| crystal | symmetry | system | functional | remark | result |
|---|---|---|---|---|---|
| ordered AlSb0.5As0.5 | P-4m2, No. 115 | substitutional silicon on the arsenic site, ordered alloy, elemental reference states for all atomic chemical potentials | r²SCAN+rVV10 with HSE06 band edges | not checked against measurements | midgap formation energy 1.80 eV; thermodynamically stable charge state at EF = E_VBM + Eg/2 -1 e |
| ordered PbZr0.5Ti0.5O3 | R3m, No. 160 | substitutional silver on the zirconium site, Δμi = 0 for all elements, relative to the elemental phases | r²SCAN with HSE06 band edges | not checked against measurements | midgap formation energy 9.41 eV; thermodynamically stable charge state at EF = E_VBM + Eg/2 -3 e |
| B1 lead(II) selenide | - | substitutional magnesium on the lead site, Δμi = 0 for all elements, relative to the elemental phases | r²SCAN+rVV10 with HSE06 band edges | not checked against measurements | midgap formation energy -1.21 eV; thermodynamically stable charge state at EF = E_VBM + Eg/2 0.00 e |
| cubic La2O3 | Ia-3 | Si on O's site, with the pure elements as reservoirs | rev-vdW-DF2 with HSE06 band edges | an unsure finite-size correction; not checked against measurements | midgap formation energy 4.60 eV; thermodynamically stable charge state at EF = E_VBM + Eg/2 5 e |
| MgZn7Se8 | F-43m | Pd on Zn's site, an ordered alloy, on the 4b site with 4 Se neighbours at a mean 2.47 Å, with the pure elements as reservoirs | HSE | a hybrid suits this metal reservoir poorly; not checked against measurements | midgap formation energy 2.35 eV; thermodynamically stable charge state at EF = E_VBM + Eg/2 0.00 e; formation energy at the VBM for charge state +1 1.97 eV; formation energy at the VBM for charge state 0 2.35 eV; formation energy at the VBM for charge state -1 3.66 eV |
| Mg3CdTe4 | P-43m | Si on Te's site, an ordered alloy, with the pure elements as reservoirs | rev-vdW-DF2 with HSE06 band edges | not checked against measurements | midgap formation energy 3.89 eV; thermodynamically stable charge state at EF = E_VBM + Eg/2 -1 e |
| inverse spinel dizinc stannate | P4122, No. 91 | carbon in an interstitial position, Δμi = 0 for all elements, relative to the elemental phases | rev-vdW-DF2 with HSE06 band edges | a lower state may be missing; an unsure finite-size correction; not checked against measurements | midgap formation energy 1.44 eV; thermodynamically stable charge state at EF = E_VBM + Eg/2 4 e |
| cubic Sc2O3 | Ia-3 | Sr on Sc's site, on the 8a site with 6 O neighbours at a mean 2.12 Å, with the pure elements as reservoirs | HSE | a lower state may be missing; a hybrid suits this metal reservoir poorly; not checked against measurements | midgap formation energy 3.92 eV; thermodynamically stable charge state at EF = E_VBM + Eg/2 -1 e; formation energy at the VBM for charge state -1 6.78 eV |
| 3R-MoS2 | R3m | interstitial Li, with the pure elements as reservoirs | HSE | a lower state may be missing; not checked against measurements | midgap formation energy -1.18 eV; thermodynamically stable charge state at EF = E_VBM + Eg/2 1 e; formation energy at the VBM for charge state +1 -1.83 eV |
| ordered In0.25Al0.75As | P-43m, No. 215 | potassium in an interstitial position, ordered alloy, elemental reference states for all atomic chemical potentials | r²SCAN with HSE06 band edges | a lower state may be missing; not checked against measurements | midgap formation energy 2.36 eV; thermodynamically stable charge state at EF = E_VBM + Eg/2 1 e |
| zinc-blende CdTe | F-43m | Ru on Cd's site, with the pure elements as reservoirs | rev-vdW-DF2 with HSE06 band edges | not checked against measurements | midgap formation energy 3.06 eV; thermodynamically stable charge state at EF = E_VBM + Eg/2 1 e |
| ordered Mg0.5Zn0.5Se | P-4m2, No. 115 | substitutional silicon on the selenium site, ordered alloy, elemental reference states for all atomic chemical potentials | r²SCAN+rVV10 with HSE06 band edges | not checked against measurements | midgap formation energy 4.69 eV; thermodynamically stable charge state at EF = E_VBM + Eg/2 0.00 e |
| ordered ZnSe0.25S0.75 | P-43m, No. 215 | substitutional rhenium on the zinc site, ordered alloy, elemental reference states for all atomic chemical potentials | rev-vdW-DF2 with HSE06 band edges | not checked against measurements | midgap formation energy 4.30 eV; thermodynamically stable charge state at EF = E_VBM + Eg/2 1 e |
| rutile SnO2 | P42/mnm | Pt on Sn's site, with the pure elements as reservoirs | HSE | a hybrid suits this metal reservoir poorly; not checked against measurements | midgap formation energy 3.66 eV; thermodynamically stable charge state at EF = E_VBM + Eg/2 0.00 e; formation energy at the VBM for charge state +1 2.84 eV; formation energy at the VBM for charge state 0 3.66 eV |
| alpha-quartz GeO2 | P3121 | P on O's site, with chemical potentials relative to the elements of 0 eV for P and 0 eV for O | r²SCAN with HSE06 band edges | an unsure finite-size correction; not checked against measurements | midgap formation energy 4.26 eV |
| zinc-blende ZnSe | - | substitutional bismuth on the selenium site, Δμi = 0 for all elements, relative to the elemental phases | rev-vdW-DF2 with HSE06 band edges | not checked against measurements | midgap formation energy 3.13 eV; thermodynamically stable charge state at EF = E_VBM + Eg/2 0.00 e |
| luzonite Ga0.75Al0.25As | P-43m, No. 215 | substitutional sulfur on the arsenic site, ordered alloy, elemental reference states for all atomic chemical potentials | rev-vdW-DF2 with HSE06 band edges | not checked against measurements | midgap formation energy -0.34 eV; thermodynamically stable charge state at EF = E_VBM + Eg/2 1 e |
| wurtzite BeO | P63mc | Ir on Be's site, with the pure elements as reservoirs | r²SCAN with HSE06 band edges | not converged with the cell's size; not checked against measurements | midgap formation energy 11.33 eV; thermodynamically stable charge state at EF = E_VBM + Eg/2 0.00 e |
| zinc-blende gallium(III) phosphide | - | substitutional platinum on the gallium site, Δμi = 0 for all elements, relative to the elemental phases | HSE | a hybrid suits this metal reservoir poorly; not checked against measurements | midgap formation energy 1.53 eV; thermodynamically stable charge state at EF = E_VBM + Eg/2 -1 e; formation energy at the VBM for charge state +1 1.35 eV; formation energy at the VBM for charge state 0 1.84 eV; formation energy at the VBM for charge state -1 2.67 eV; formation energy at the VBM for charge state -2 4.23 eV |
| Si2CN4 | Aea2 | Ti on C's site, with the pure elements as reservoirs | rev-vdW-DF2 with HSE06 band edges | not converged with the cell's size; not checked against measurements | midgap formation energy -0.25 eV; thermodynamically stable charge state at EF = E_VBM + Eg/2 0.00 e |
| ordered GeSe0.75S0.25 | P-1, No. 2 | silver in an interstitial position, ordered alloy, elemental reference states for all atomic chemical potentials | r²SCAN+rVV10 with HSE06 band edges | a lower state may be missing; not checked against measurements | midgap formation energy 1.22 eV; thermodynamically stable charge state at EF = E_VBM + Eg/2 1 e |
| ordered Ga0.75Al0.25P | P-43m, No. 215 | substitutional copper on the gallium site, ordered alloy, elemental reference states for all atomic chemical potentials | HSE | not checked against measurements | midgap formation energy 1.83 eV; thermodynamically stable charge state at EF = E_VBM + Eg/2 -2 e; formation energy at the VBM for charge state 0 2.64 eV; formation energy at the VBM for charge state -1 3.12 eV; formation energy at the VBM for charge state -2 4.11 eV |
| B3 aluminium phosphide | - | substitutional gold on the aluminum site, Δμi = 0 for all elements, relative to the elemental phases | rev-vdW-DF2 with HSE06 band edges | not checked against measurements | midgap formation energy 3.06 eV; thermodynamically stable charge state at EF = E_VBM + Eg/2 -1 e |
| trigonal tellurium | P3121, No. 152 | argon in an interstitial position, Δμi = 0 for all elements, relative to the elemental phases | HSE | an unsure finite-size correction; a lower state may be missing; not checked against measurements | midgap formation energy 2.71 eV; thermodynamically stable charge state at EF = E_VBM + Eg/2 0.00 e; formation energy at the VBM for charge state 0 2.71 eV |